Simulation summary

formula & symmetry & case & theory & remark & principal ¹H hyperfine value (smallest in size) [MHz] & principal ¹H hyperfine value (middle in size) [MHz] & principal ¹H hyperfine value (largest in size) [MHz] \\
\hline
MgO & Fm-3m & Ga on Mg's site next to interstitial H, charge -1, spin 1/2, about C3v symmetry, nucleus: H with 1 Ga at 1.61 Å and 3 Mg at 1.84 Å, part of the defect, 1.61 Å from the atom with the most spin & hybrid DFT (HSE06) & this charge is never the stable one & 194 & 194 & 198 \\
antiferrodistortive STO & - & H–Al complex (H(i)–Al(Ti)), charge +1, spin 1/2, about C1 symmetry, nucleus: H with 1 O at 0.97 Å and 2 Sr at 2.44 to 2.46 Å, part of the defect, 2.55 Å from the atom with the most spin & hybrid DFT (HSE06) & some of the distortion may be the host's own & -1.09 & -6.42 & 9.97 \\